crystal  space group  case  functional  remark  density of states within about 0.4 eV of the Fermi level [states/eV per atom]  spin polarisation near the Fermi level [%]  largest spin moment on one atom [μB]
Ba2SrFe3O9  P-3m1  +2.25% shear strain between [11-20] and [1-100]  HSE  doubtful: the cells may differ in a second way, such as a distortion that only some of them made, so their differences needn't come from the stated change  0.073  98.70  3.613